First-principles data

| formula | space group | case | theory | remark | result |
|---|---|---|---|---|---|
| V2ZrHfSe8 | C2/m | - | PET-OMat-S (machine-learned potential) | doubtful: it includes the strain energy of another functional's geometry | E_f -1.0 eV atom⁻¹ |
| W2SSe3 | P3m1 | neutral Se-on-S antisite (site 2 of 2), 48-atom cell, from the pure elements | PET-OMat-S (machine-learned potential) | doubtful: it includes the strain energy of another functional's geometry | ΔE_f 0.4 eV |
| Zn2PBr | P-4m2 | Se substituting for Br, 1 in 8 | DFT-PBEsol | - | energy of substitution 1.0 eV |
| BaIrRhO6 | P312 | neutral F interstitial, 27-atom cell, from the pure elements | TM | doubtful: it includes the strain energy of another functional's geometry | ΔE_f -1.2 eV |
| In4Cu4Se7S | Imm2 | - | B3LYP | doubtful: it includes the strain energy of another functional's geometry | energy relative to the composition-weighted average of CuInS2 and CuInSe2 in their P-4m2 forms 3.458 meV/atom |
| Ta4B3Sn | P6_3/mmc | neutral Sn-on-Ta antisite defect (6-fold site), pure-element reservoirs, 48-atom supercell | DFT (LDA) | doubtful: it includes the strain energy of another functional's geometry | ΔE_f 6.0 eV |
| MoNb (001) | Fd-3m | d_slab = 12.8 Å | optPBE-vdW | - | E_vac − E_F 4.0 eV |
| TaLaN2O | Pmc2_1 | neutral N vacancy (5-fold site), pure-element reservoirs, 40-atom supercell | PET-OMat-S (machine-learned potential) | - | ΔE_f 3.6 eV |
| Pt5Cr (010) | Cmmm | d_slab = 5.8 Å | DFT (r2SCAN) | - | average nearest-neighbor distance 2.687 Å; separation of the film's two opposite outermost atomic planes 3.708 Å; closest atom–atom distance 2.686 Å |
| ZnN6 | P1 | Ag substituting for Zn, 1 in 4 | DFT-PBEsol | doubtful: it relaxed to a cell whose proportions differ from the given one's by over 8% | net magnetic moment of the simulation cell (spin only) 1 Bohr magnetons; maximum atom-resolved spin moment 0.288 Bohr magnetons |
| SiO2 | C2 | V substituting for Si (site 4 of 4), 25% V | TM | - | net magnetic moment of the simulation cell (spin only) 1 Bohr magnetons; maximum atom-resolved spin moment 0.911 Bohr magnetons |
| Ge2SnCl4F4 | C2/m | - | rev-vdW-DF2 | - | E_f -1.6 eV atom⁻¹ |